Simulation summary

Task: estimate the r²SCAN result for H trapped at a vacancy of N in Ta5N6 [No. 193] (H coordinated by 4 Ta) (remark: the real crystal is probably full of vacancies, unlike this ideal one).
Answer: shortest H-Ta distance 1.91 Å and distance of H from the nearest ideal N site (a vacated one) 0.69 Å